CsRbBi2O5 (space group P1)
functional: HSE06
remark: doubtful: it includes the strain energy of another functional's geometry
ΔE_mix vs. P1 Cs2Bi2O5 and P1 Rb2Bi2O5: 9.359 meV/atom